Computed values

formula, case, functional, remark, result
"amorphous WO3, OH coverage 4.1 nm⁻² (native WOx model)", "reaction O-[C3H9Si]* + MoO2Cl2 → O-MoOCl2(O[C3H9Si])* at a full inhibitor layer of (dimethylamino)trimethylsilane (bound by SiMe3(NMe2) + H* → SiC3H9* + C2H7N; 2.7 per nm²), less one molecule per cell,, 1.46 nm² surface unit cell, gas-phase pressure of 10 Pa", transition-state theory on HSE06-D3(BJ)//r2SCAN+rVV10, "not checked against measurements; one patch of a glass that a learned potential made; the product can fall back, so it assumes a further step that takes 1 s; with estimated vibrations", "log10 of the net rate per site in s⁻¹, ignoring competing reactions (250 °C) -9.9; log10 of the net rate per site in s⁻¹, ignoring competing reactions (400 °C) -10.5; log10 of the net rate per site in s⁻¹, ignoring competing reactions (550 °C) -11.3"
amorphous SiO2 network, "reaction Si-O + H2O → Si-OH + H-O of one molecule with one Si-O bond, at the saddle point for breaking one 1.63 Å bond between the attacked Si (bonded to 4 O) and the leaving O (bonded to 2 Si, bond angle 117°), selected for its low transition state", r2SCAN+rVV10, a learned potential made the glass; the attacked bond doesn't fully break, Bader charge of the attacked Si 3.25 e; Bader charge of the leaving O -1.56 e; Bader charge of the molecule's O -1.40 e; Bader charge of the transferred H 0.68 e
GaN, "N vacancy defect adjacent to an In-on-Ga substitution (VN–InGa), spin magnetic moments of 0 and 1 μB in charge states +3 and +2, respectively", HSE06 hybrid DFT, such values missed their lab check, "relaxation energy (charge +3, from the geometry of charge +2) 0.74 eV; Huang Rhys factor (charge +3, from the geometry of charge +2) 40; effective phonon energy (charge +3, along the +3/+2 configuration coordinate) 16 meV; relaxation energy (charge +2, from the geometry of charge +3) 0.92 eV; Huang Rhys factor (charge +2, from the geometry of charge +3) 44; effective phonon energy (charge +2, along the +3/+2 configuration coordinate) 18 meV"
"monoclinic (P21/c) ZrO2 with Al on 6.25% of the cation sites, Ce on 3.12% of the cation sites and compensating vacancies on 1.56% of the O sites", "stress-free, one quasi-random Zr29Al2CeO63 cell", HSE06 on r2SCAN+rVV10 geometries, not checked against measurements, energy relative to the polar Pca21 phase -52.9 meV per formula unit
gaseous Hf(NEtMe), name: (ethylmethylamido)hafnium, binary-encounter-Bethe (BEB) theory on Hartree-Fock orbitals with an ωB97M-V threshold, not checked against measurements; Hartree-Fock's electronic state may differ from DFT's, total electron-impact ionization cross section at 50 eV 16.2 Å²; total electron-impact ionization cross section at 70 eV 16.5 Å²; total electron-impact ionization cross section at 100 eV 15.6 Å²; total electron-impact ionization cross section at 200 eV 12.0 Å²; total electron-impact ionization cross section at 500 eV 6.91 Å²; total electron-impact ionization cross section at 1000 eV 4.16 Å²
gas-phase ion-pair formation e⁻ + Mo(NtBu)2Cl2 → Mo(NtBu)2Cl⁺ + Cl⁻ + e⁻, -, B2GP-PLYP-D3(BJ)//ωB97X-D3(BJ), not checked against measurements, thermochemical threshold energy at 0 K 7.89 eV
Ir, substitutional Ge impurity (GeIr), GGA-PBEsol, this method missed its lab check, relaxation volume 0.3 Å³; slope of the formation energy with tensile biaxial strain in the (111) plane -12 meV/%; slope of the formation energy with tensile strain under uniaxial stress along [100] -4 meV/%
the gas-phase dissociative electron attachment e⁻ + RuF2(CO)2 → RuF2(CO)⁻ + CO, -, CCSD(T)//ωB97X-D3(BJ), not checked against measurements; a ground state's spin is unsure, thermochemical threshold energy at 0 K -1.61 eV